Computed values

At the vdW-DF-cx level, tetragonal TiIr [P4/mmm, tetragonal] ([001] axis strained uniaxially by -0.8%) (remark: doubtful) shows a strain energy of 0.900 meV per atom. According to HSE06 hybrid DFT, rhombohedral KTlInTiCl₆ [R3, rhombohedral] has a lattice parameter a of 7.836 angstrom, a c lattice constant of 17.48 angstrom, a mass density of 3.316 g/cm³, an average nearest-neighbor distance of 2.669 angstrom, a shortest center-to-vertex distance in the K coordination polyhedron of 3.202 angstrom and a d_max from K to its first coordination shell of 3.279 angstrom. At the HSE06+BSE level, cubic potassium germanium fluoride shows an E_B of the lowest-lying direct exciton of 3.198 eV, a photon energy of the first optically allowed exciton resonance of 6.479 eV and a BSE refractive index at 589 nm of 1.455. Measurements on K2GeF6 (hexagonal) find a refractive index of 1.381 (at 589 nm, along c). At the rVV10 level, hexagonal CaAuSb [P6₃mc, hexagonal] shows an electronic density of states near the Fermi level (within about 0.2 eV) of 0.087 states/eV per atom. At the GGA-PBEsol level, SnSe [I4/m] shows a m_e* of 0.42 m_0. At the SCAN+rVV10 level, Ti8Ru3Ag [P4/mmm] (remark: doubtful: it includes the strain energy of another functional's geometry) shows a formation enthalpy of -0.48 eV per atom. According to PET-OMAD-S (machine-learned potential), orthorhombic SnPb₆Si [Amm2, orthorhombic] has a compression modulus of 37 GPa. According to MACE-MPA-0+D3(BJ) (machine-learned potential), rhombohedral HgIn₄As₄S [R3m, rhombohedral] has an elastic constant C44 of 15.98 GPa, a ν (Hill average) of 0.351, a longitudinal wave velocity of the polycrystalline aggregate of 3.704 km s⁻¹, an isotropic aggregate V_S of 1.773 km s⁻¹ and a Debye temperature from elastic constants of 194.6 K. At the GFN1-xTB (tight binding) level, trigonal TiPt₂S₂Se₄ [P3m1, trigonal] (remark: doubtful: it relaxed to a cell whose proportions differ from the given one's by over 8%) shows a lowest ω_opt(Γ) (< 0 if imaginary) of -41.59 1/cm. According to r2SCAN meta-GGA, tetragonal TaV₂Ge₂ [P4/mbm, tetragonal] (+2% axial strain along [100] at fixed cross-section) has an average nearest-neighbor distance of 2.551 angstrom, a shortest center-to-vertex distance in the Ta coordination polyhedron of 2.631 angstrom and a d_max from Ta to its first coordination shell of 2.660 angstrom. According to HSE06+D3, rhombohedral magnesium indium selenide [R3̄m, rhombohedral] has a volume per atom of 27.4 Å^3/atom. At the rev-vdW-DF2 level, SnTeS4 [P2/m] (remark: doubtful) shows a direction-averaged hole mass m_h (harmonic mean) of 0.516 m_0.